Calculated properties

Phosphorus replacing nitrogen (P_N) in beta-N4Si3 (space group P6_3/m) (N site with 3 Si ligands, mean bond length 1.73 Å, net spin moment 1 μB when the charge is +1 and 0 μB when it is 0, metastable geometry at charge 0) was studied in DFT (r2SCAN) (remark: one charge is never the lowest (negative U); such values missed their lab check), where its emission FWHM at 0 K for electron capture in charge state +1 equals 0.60 eV and its emission FWHM at 0 K for hole capture in charge state 0 equals 0.55 eV.

Within DFT (r2SCAN), Mg on Si's site next to a vacancy of C in 4H-SiC (space group P63mc) (on the hexagonal site of C and the quasi-cubic site of Si, net spin 1 μB at charge -1 and 0 μB at charge -2, in a metastable form at charge -1) (remark: such values missed their lab check) is found to have an emission FWHM at 0 K for hole capture in charge state -2 of 0.39 eV.

Within HISS, a gallium-site vacancy (V_Ga) in zinc-blende AsGa (μ_tot(q = 0) = 3 μB, μ_tot(q = -1) = 2 μB) (remark: the spin is unsure; such values missed their lab check) is found to have an emission FWHM at 0 K for electron capture in charge state 0 of 0.15 eV and an emission FWHM at 0 K for hole capture in charge state -1 of 0.11 eV.

Tin replacing hafnium (Sn_Hf) in monoclinic HfO2 (μ_tot(q = 0) = 0 μB, μ_tot(q = -1) = 1 μB) was studied in DD-r²SCAN (remark: one charge is never the lowest (negative U); the host also self-traps holes; such values missed their lab check), where its emission FWHM at 0 K for hole capture in charge state -1 equals 0.64 eV.

Within hybrid DFT (HSE06), a rhenium interstitial (Re_i) in Si-I (μ_tot(q = 0) = 1 μB, μ_tot(q = -1) = 2 μB) (remark: the spin is unsure; such values missed their lab check) is found to have an emission FWHM at 0 K for hole capture in charge state -1 of 0.06 eV.

Within DD-r²SCAN, Os on Al's site in α-Al2O3 (space group R-3c) (net spin 3 μB at charge +2 and 2 μB at charge +1) (remark: such values missed their lab check) is found to have an emission FWHM at 0 K for electron capture in charge state +2 of 0.74 eV and an emission FWHM at 0 K for hole capture in charge state +1 of 0.74 eV.

Palladium replacing zinc (Pd_Zn) in wurtzite OZn (space group P6_3mc) (μ_tot(q = 0) = 2 μB, μ_tot(q = -1) = 1 μB) was studied in HISS (remark: such values missed their lab check), where its emission FWHM at 0 K for hole capture in charge state -1 equals 0.44 eV.

Selenium replacing oxygen (Se_O) in GaInO4Zn (space group P2/m) (ordered cation arrangement, at the O site with 2 Ga and 2 Zn nearest neighbours, mean distance 2.03 Å, net magnetization 1 μB in charge state +3 and 0 μB in charge state +2, metastable structure in charge state +3) was studied in DD-r²SCAN (remark: one charge is never the lowest (negative U); such values missed their lab check), where its emission FWHM at 0 K for electron capture in charge state +3 equals 0.48 eV.